Calculated properties

Ni5Zn2Ga in I4/mmm, #139 / DFT (r2SCAN) (remark: metallic, and in good metals electrons carry most of the heat) / B/G ratio: 2.76 / longitudinal acoustic velocity: 5.52 km s⁻¹ / shear wave velocity: 2.73 km s⁻¹ / Debye-averaged speed of sound: 3.06 km s⁻¹ / characteristic Debye temperature Θ: 406 K / κph,min: 1.2 W/(m·K)
Y4GaSe2S in P2/m, #10 / DFT (r2SCAN) (remark: metallic, and in good metals electrons carry most of the heat) / B/G ratio: 1.65 / longitudinal acoustic velocity: 5.03 km s⁻¹ / shear wave velocity: 2.91 km s⁻¹ / Debye-averaged speed of sound: 3.23 km s⁻¹ / characteristic Debye temperature Θ: 334 K / κph,min: 0.73 W/(m·K)
MnNi6Ga in P4/mmm, #123 / DFT (r2SCAN) (remark: metallic, and in good metals electrons carry most of the heat) / B/G ratio: 2.10 / longitudinal acoustic velocity: 5.96 km s⁻¹ / shear wave velocity: 3.22 km s⁻¹ / Debye-averaged speed of sound: 3.59 km s⁻¹ / characteristic Debye temperature Θ: 479 K / κph,min: 1.4 W/(m·K)
MoCoSi in Pnma, #62 / DFT (r2SCAN) (remark: metallic, and in good metals electrons carry most of the heat) / B/G ratio: 2.09 / longitudinal acoustic velocity: 7.10 km s⁻¹ / shear wave velocity: 3.84 km s⁻¹ / Debye-averaged speed of sound: 4.28 km s⁻¹ / characteristic Debye temperature Θ: 550 K / κph,min: 1.5 W/(m·K)
Mn4As6S3 in R3m, #160 / DFT (r2SCAN) (remark: metallic, and in good metals electrons carry most of the heat) / B/G ratio: 1.84 / longitudinal acoustic velocity: 4.16 km s⁻¹ / shear wave velocity: 2.33 km s⁻¹ / Debye-averaged speed of sound: 2.60 km s⁻¹ / characteristic Debye temperature Θ: 287 K / κph,min: 0.67 W/(m·K)
LaNiGaAl in R3m, #160 / DFT (r2SCAN) (remark: metallic, and in good metals electrons carry most of the heat) / B/G ratio: 1.75 / longitudinal acoustic velocity: 4.97 km s⁻¹ / shear wave velocity: 2.83 km s⁻¹ / Debye-averaged speed of sound: 3.15 km s⁻¹ / characteristic Debye temperature Θ: 344 K / κph,min: 0.80 W/(m·K)
MnAs2O6 in P-31m, #162 / r2SCAN+U / B/G ratio: 2.02 / longitudinal acoustic velocity: 6.94 km s⁻¹ / shear wave velocity: 3.79 km s⁻¹ / Debye-averaged speed of sound: 4.23 km s⁻¹ / characteristic Debye temperature Θ: 575 K / κph,min: 1.7 W/(m·K)
Nb2RuPd in P4/mmm, #123 / DFT (r2SCAN) (remark: metallic, and in good metals electrons carry most of the heat) / B/G ratio: 2.91 / longitudinal acoustic velocity: 5.50 km s⁻¹ / shear wave velocity: 2.67 km s⁻¹ / Debye-averaged speed of sound: 3.00 km s⁻¹ / characteristic Debye temperature Θ: 354 K / κph,min: 0.95 W/(m·K)